DFT results

Q: What does harmonic transition-state theory on r2SCAN+rVV10//rev-vdW-DF2 give for the dissociation of adsorbed HCOOH into adsorbed COOH and H on Ru(0001) with 1.9 preadsorbed Cp ligands per nm² (1.59 nm² of surface per periodic cell) (remark: the same calculation in rev-vdW-DF2 missed its lab check on clean surfaces' barriers)?
A: The log10(k_f/s⁻¹) at 200 °C is 13.0, the log10(k_f/s⁻¹) at 300 °C is 13.1, the log10(k_f/s⁻¹) at 400 °C is 13.1 and the log10 of the backward rate constant in site⁻¹ s⁻¹ at 300 °C and unit coverages is 3.6.

Q: What does harmonic transition-state theory on optB88-vdW//rev-vdW-DF2 give for the reaction SiH(CH3)3* → Si(CH3)3* + H* on Mo(110) precovered with 10.7 O per nm² (1.12 nm² cell) (remark: the same calculation in rev-vdW-DF2 missed its lab check on clean surfaces' barriers; the layer has a lower arrangement that the search missed; the barrier may be too high, as the path starts above the reactants' lowest state; the saddle has no imaginary mode on a rigid slab; may be too fast, as any rise to the separated fragments isn't counted)?
A: The log10(k_f/s⁻¹) at 200 °C is 1.9, the log10(k_f/s⁻¹) at 300 °C is 3.6 and the log10(k_f/s⁻¹) at 400 °C is 4.9.

Task: estimate the harmonic transition-state theory on RPBE//rev-vdW-DF2 result for CH3NC(CH3)NCH2* → CH3NC(CH3)NCH* + H* on the Al-terminated NiAl(100) surface.
Answer: log10(k_f/s⁻¹) at 200 °C 0.2, log10(k_f/s⁻¹) at 300 °C 2.4, log10(k_f/s⁻¹) at 400 °C 3.9, log10 of the backward rate constant in site⁻¹ s⁻¹ at 300 °C and unit coverages 4.5 and log10 of the reaction probability per gas-surface collision at 300 °C 0.0

Task: estimate the harmonic transition-state theory on r2SCAN+rVV10//rev-vdW-DF2 result for the Ir(hfac)(CO)2* → Ir(CF3C(O)CC(CF3)O)(CO)2* + H* step on an iridium(211) surface precovered with 5.5 CH3 per nm² (1.82 nm² cell, hfac: hexafluoroacetylacetonate) (remark: the same calculation in rev-vdW-DF2 missed its lab check on clean surfaces' barriers; may be too fast, as any rise to the separated fragments isn't counted).
Answer: log10(k_f/s⁻¹) at 200 °C 5.2, log10(k_f/s⁻¹) at 300 °C 6.6, log10(k_f/s⁻¹) at 400 °C 7.7 and log10 of the reactive sticking probability at 300 °C, assuming no blocking by the layer 0.0

Q: What does harmonic transition-state theory on rev-vdW-DF2 give for the reaction SiCl4* → SiCl3* + Cl* on Si-terminated Mo3Si(110) precovered with 3.7 N(CH3)2 per nm² (1.35 nm² cell) (remark: this method missed its lab check on clean surfaces' barriers; the search may have missed a lower arrangement of the layer; DFT didn't follow the whole path; may be too fast, as any rise to the separated fragments isn't counted)?
A: The log10(k_f/s⁻¹) at 200 °C is -0.7, the log10(k_f/s⁻¹) at 300 °C is 1.5, the log10(k_f/s⁻¹) at 400 °C is 3.0 and the log10 of the reactive sticking probability at 300 °C, assuming no blocking by the layer is -11.9.

Q: What does harmonic transition-state theory on rev-vdW-DF2 give for the decomposition of surface-bound AlCl3 to surface-bound AlCl2 and chlorine adatom on Rh(100) (remark: this method missed its lab check on barriers; it probably has a faster way to split)?
A: The log10(k_f/s⁻¹) at 200 °C is 11.9, the log10(k_f/s⁻¹) at 300 °C is 12.1, the log10(k_f/s⁻¹) at 400 °C is 12.2, the log10 of the backward rate constant in site⁻¹ s⁻¹ at 300 °C and unit coverages is 7.8 and the log10 of the reaction probability per gas-surface collision at 300 °C is 0.0.

Q: What does harmonic transition-state theory on r2SCAN+rVV10//rev-vdW-DF2 give for the reaction Cu(acac)2* → Cu(acac)* + acac* on Al-terminated θ-CuAl2(001) precovered with 1.1 acac per nm² (1.83 nm² cell, acac: acetylacetonate) (remark: the same calculation in rev-vdW-DF2 missed its lab check on clean surfaces' barriers; it may split as it lands; the saddle has no imaginary mode on a rigid slab; may be too fast, as any rise to the separated fragments isn't counted)?
A: The log10(k_f/s⁻¹) at 200 °C is 10.4, the log10(k_f/s⁻¹) at 300 °C is 10.7 and the log10(k_f/s⁻¹) at 400 °C is 11.0.

Q: What does harmonic transition-state theory on r2SCAN+rVV10//rev-vdW-DF2 give for fluorine loss from adsorbed SiFN(CH3)2 (SiFN(CH3)2* → SiN(CH3)2* + F*) on the Ni/Si-terminated NiSi(010) slab with bulk axes b < a < c (remark: the same calculation in rev-vdW-DF2 missed its lab check on barriers)?
A: The log10(k_f/s⁻¹) at 200 °C is 2.6, the log10(k_f/s⁻¹) at 300 °C is 4.7, the log10(k_f/s⁻¹) at 400 °C is 6.1 and the log10 of the backward rate constant in site⁻¹ s⁻¹ at 300 °C and unit coverages is 5.0.

Task: estimate the harmonic transition-state theory on optB88-vdW//rev-vdW-DF2 result for dissociation of adsorbed Cu(P(CH3)3) into adsorbed Cu and adsorbed P(CH3)3 on the Al/Cu-terminated (001) surface of η2-CuAl, indexed with b < c < a (remark: the same calculation in rev-vdW-DF2 missed its lab check on barriers).
Answer: log10(k_f/s⁻¹) at 200 °C 4.4, log10(k_f/s⁻¹) at 300 °C 5.8, log10(k_f/s⁻¹) at 400 °C 6.8 and log10 of the backward rate constant in site⁻¹ s⁻¹ at 300 °C and unit coverages 8.2

Task: estimate the harmonic transition-state theory on RPBE//rev-vdW-DF2 result for the surface reaction cyclo[CH2CH2CH2CH2CH2]* -> cyclo[CH2CH2CH2CH2CH]* + H* on the (110) face of tetragonal MoSi2, Mo/Si-terminated (remark: the reactant is unbound in this method, so this means little).
Answer: log10(k_f/s⁻¹) at 200 °C -0.2, log10(k_f/s⁻¹) at 300 °C 2.0 and log10(k_f/s⁻¹) at 400 °C 3.5

Q: What does harmonic transition-state theory on rev-vdW-DF2 give for HfBr4* → HfBr3* + Br* on Hf/N-terminated HfN(100) (remark: this method missed its lab check on barriers)?
A: The log10(k_f/s⁻¹) at 200 °C is 2.5, the log10(k_f/s⁻¹) at 300 °C is 4.3, the log10(k_f/s⁻¹) at 400 °C is 5.6, the log10 of the backward rate constant in site⁻¹ s⁻¹ at 300 °C and unit coverages is 9.4 and the log10 of the reaction probability per gas-surface collision at 300 °C is 0.0.

Task: estimate the harmonic transition-state theory on r2SCAN+rVV10//rev-vdW-DF2 result for SiH3CH2CHCH2(ads) → CH2CHCH2(ads) + SiH3(ads) on mixed-terminated (Co/Si) CoSi2(110) (remark: the same calculation in rev-vdW-DF2 missed its lab check on barriers; the path may rise further; it probably has a faster way to split; only an estimate, as no saddle converged).
Answer: log10(k_f/s⁻¹) at 200 °C 3.2, log10(k_f/s⁻¹) at 300 °C 4.7, log10(k_f/s⁻¹) at 400 °C 5.8, log10 of the backward rate constant in site⁻¹ s⁻¹ at 300 °C and unit coverages -2.1 and log10 of the reaction probability per gas-surface collision at 300 °C -0.6

Task: estimate the harmonic transition-state theory on r2SCAN+rVV10//rev-vdW-DF2 result for the reaction Ru(dmbd)(CO)3* → Ru(CO)3* + dmbd* on Al-terminated RuAl(100) precovered with 14.9 Al per nm² (1.61 nm² cell, dmbd: 2,3-dimethylbutadiene) (remark: the same calculation in rev-vdW-DF2 missed its lab check on clean surfaces' barriers; the surface itself rearranges; an adsorbed state may be short-lived; the barrier may be far too high, as the path may not begin at the reactant's lowest pose; the layer is metastable; only an estimate, as no saddle converged; may be too fast, as any rise to the separated fragments isn't counted; further bonds break past the saddle).
Answer: log10(k_f/s⁻¹) at 200 °C -3.1, log10(k_f/s⁻¹) at 300 °C -0.1 and log10(k_f/s⁻¹) at 400 °C 2.1

Q: What does harmonic transition-state theory on rev-vdW-DF2 give for the reaction CH2CHCH* + O* → CH2CHC* + OH* on Pt(111) (remark: this method missed its lab check on barriers)?
A: The log10 of the forward rate constant in site⁻¹ s⁻¹ at 200 °C and unit coverages is 0.3, the log10 of the forward rate constant in site⁻¹ s⁻¹ at 300 °C and unit coverages is 2.6, the log10 of the forward rate constant in site⁻¹ s⁻¹ at 400 °C and unit coverages is 4.3 and the log10 of the backward rate constant in site⁻¹ s⁻¹ at 300 °C and unit coverages is 1.6.

Task: estimate the harmonic transition-state theory on r2SCAN+rVV10//rev-vdW-DF2 result for the surface reaction cyclo[CH2CH2CH2CH2CH2CH](ads) → cyclo[CH2CH2CH2CH2CHCH](ads) + H(ads) on Ti5Si3(0001) with mixed Si/Ti termination (remark: the same calculation in rev-vdW-DF2 missed its lab check on barriers; run without spin, with rev-vdW-DF2's change with spin added; the program warned about an electronic state).
Answer: log10(k_f/s⁻¹) at 200 °C 3.3, log10(k_f/s⁻¹) at 300 °C 5.0, log10(k_f/s⁻¹) at 400 °C 6.3 and log10 of the backward rate constant in site⁻¹ s⁻¹ at 300 °C and unit coverages -2.0

Q: What does harmonic transition-state theory on RPBE//rev-vdW-DF2 give for bond cleavage in AlH(CH3)2* yielding Al(CH3)2* and H* on the Al/Sc-terminated (111) facet of Al3Sc decorated with Sc adatoms at 10.3 nm⁻² (1.16 nm² of surface per periodic cell) (remark: the program warned about an electronic state; it may split as it lands)?
A: The log10(k_f/s⁻¹) at 200 °C is 10.6, the log10(k_f/s⁻¹) at 300 °C is 11.1 and the log10(k_f/s⁻¹) at 400 °C is 11.5.

Task: estimate the harmonic transition-state theory on rev-vdW-DF2 result for the surface reaction SiHCl3* → SiCl3* + H* on nickel-terminated δ-Ni2Si(100) (axes b < a < c) precovered with 13.4 silicon atoms/nm² (1.05 nm² of surface per periodic cell) (remark: this method missed its lab check on clean surfaces' barriers; the surface itself rearranges).
Answer: log10(k_f/s⁻¹) at 200 °C 6.9, log10(k_f/s⁻¹) at 300 °C 7.8, log10(k_f/s⁻¹) at 400 °C 8.4, log10 of the backward rate constant in site⁻¹ s⁻¹ at 300 °C and unit coverages -3.0 and log10 of the reaction probability per gas-surface collision at 300 °C -4.3

Q: What does harmonic transition-state theory on r2SCAN+rVV10//rev-vdW-DF2 give for AlH(CH3)2* → Al(CH3)2* + H* on the Al-terminated Al3Ti(110) surface with 3.6 N(CH3)2/nm² preadsorbed (1.4 nm² of surface per periodic cell) (remark: the same calculation in rev-vdW-DF2 missed its lab check on clean surfaces' barriers; the layer rearranges into a higher form than its reference, and a lower one may exist; an adsorbed state may be short-lived; it may split as it lands; only an estimate, as no saddle converged)?
A: The log10(k_f/s⁻¹) at 200 °C is 12.5, the log10(k_f/s⁻¹) at 300 °C is 12.4 and the log10(k_f/s⁻¹) at 400 °C is 12.4.

Task: estimate the harmonic transition-state theory on r2SCAN+rVV10//rev-vdW-DF2 result for NH_ads + O_ads -> OH_ads + N_ads on Ni2Al3(10-11) (Al-terminated) (remark: the same calculation in rev-vdW-DF2 missed its lab check on barriers; a much lower path may exist).
Answer: log10 of the forward rate constant in site⁻¹ s⁻¹ at 200 °C and unit coverages -6.6, log10 of the forward rate constant in site⁻¹ s⁻¹ at 300 °C and unit coverages -3.2, log10 of the forward rate constant in site⁻¹ s⁻¹ at 400 °C and unit coverages -0.8 and log10 of the backward rate constant in site⁻¹ s⁻¹ at 300 °C and unit coverages -1.3

Q: What does harmonic transition-state theory on r2SCAN+rVV10//rev-vdW-DF2 give for the reaction Al(CH3)(Cp)* → Al(Cp)* + CH3* on Al/Co-terminated CoAl(110) (remark: the same calculation in rev-vdW-DF2 missed its lab check on barriers; an adsorbate's ring lies on the surface, and has nearly left its metal; the slab's lower magnetic state isn't used)?
A: The log10(k_f/s⁻¹) at 200 °C is 0.5, the log10(k_f/s⁻¹) at 300 °C is 2.5 and the log10(k_f/s⁻¹) at 400 °C is 3.8.

Task: estimate the harmonic transition-state theory on r2SCAN+rVV10//rev-vdW-DF2 result for the reaction PtCl2(CO)2* + Si* → PtCl(CO)2* + SiCl* on Si-terminated PtSi(011) (axes b < a < c) precovered with 15.8 Si per nm² (1.58 nm² of surface per periodic cell) (remark: the same calculation in rev-vdW-DF2 missed its lab check on clean surfaces' barriers; the surface itself rearranges; an adsorbed state may be short-lived; the search may have missed a lower arrangement of the layer; a lower path, on which other bonds change too, may exist; the barrier may be too low, as DFT didn't follow the whole path; DFT didn't follow the whole path; may be too fast, as any rise to the separated fragments isn't counted; further bonds break past the saddle).
Answer: log10 of the forward rate constant in site⁻¹ s⁻¹ at 200 °C and unit coverages 0.8, log10 of the forward rate constant in site⁻¹ s⁻¹ at 300 °C and unit coverages 3.0 and log10 of the forward rate constant in site⁻¹ s⁻¹ at 400 °C and unit coverages 4.5

Task: estimate the harmonic transition-state theory on r2SCAN+rVV10//rev-vdW-DF2 result for the reaction MoI4* → MoI3* + I* on Si-terminated Mo5Si3(110) (remark: the same calculation in rev-vdW-DF2 missed its lab check on barriers; it probably has a faster way to split; only an estimate, as no saddle converged).
Answer: log10(k_f/s⁻¹) at 200 °C 10.0, log10(k_f/s⁻¹) at 300 °C 10.4, log10(k_f/s⁻¹) at 400 °C 10.7, log10 of the backward rate constant in site⁻¹ s⁻¹ at 300 °C and unit coverages -11.1 and log10 of the reaction probability per gas-surface collision at 300 °C 0.0